Calculations on gaseous SF⁻ (singlet, anion of: sulfur monofluoride) with ωB97X-D3(BJ) yield a zero-point energy of 0.041 eV and a harmonic wavenumber of 665 cm-1.
Calculations on gaseous Fe(PF3)⁺ (quartet, cation of: (trifluorophosphine)iron) with ωB97X-D3(BJ) yield a zero-point energy of 0.290 eV, a lowest harmonic wavenumber of 144 cm-1 and a highest harmonic wavenumber of 990 cm-1.
Calculations on gaseous Fe(CO)4(OH2)⁺ (doublet, cation of: aquatetracarbonyliron) with ωB97X-D3(BJ) yield a zero-point energy of 1.581 eV.
With ωB97X-D3(BJ), we obtain for gaseous In(OH2) (name: aquaindium) a zero-point energy of 0.615 eV.
Calculations on gaseous MoH(CO)3 (name: tricarbonylhydridomolybdenum) with ωB97X-D3(BJ) yield a zero-point energy of 0.822 eV, a lowest harmonic wavenumber of 81 cm-1 and a highest harmonic wavenumber of 2136 cm-1.
Calculations on gaseous MoF3(NH2) (name: amidotrifluoromolybdenum) with ωB97X-D3(BJ) yield a zero-point energy of 0.853 eV, a lowest harmonic wavenumber of 33 cm-1 and a highest harmonic wavenumber of 3669 cm-1.
Calculations on gaseous InCl(OH)2⁺ (doublet, cation of: chlorodihydroxoindium) with ωB97X-D3(BJ) yield a zero-point energy of 0.689 eV, a lowest harmonic wavenumber of 82 cm-1 and a highest harmonic wavenumber of 3847 cm-1.
Calculations on gaseous ZnEt(OMe) (name: ethyl(methoxo)zinc) with ωB97X-D3(BJ) yield a zero-point energy of 2.894 eV.
Calculations on gaseous GeCl3(acac) (name: (acetylacetonato)trichlorogermane) with ωB97X-D3(BJ) yield a zero-point energy of 3.230 eV.
Calculations on gaseous GaBr2⁻ (singlet, anion of: gallium dibromide) with ωB97X-D3(BJ) yield a zero-point energy of 0.029 eV.
Calculations on gaseous WF2(OH) (name: difluoro(hydroxo)tungsten) with ωB97X-D3(BJ) (remark: a ground state's spin is unsure) yield a zero-point energy of 0.469 eV, a lowest harmonic wavenumber of 145 cm-1 and a highest harmonic wavenumber of 3838 cm-1.
With ωB97X-D3(BJ), we obtain for gaseous W(OH)3⁺ (singlet, cation of: trihydroxotungsten) a zero-point energy of 1.063 eV, a lowest harmonic wavenumber of 130 cm-1 and a highest harmonic wavenumber of 3876 cm-1.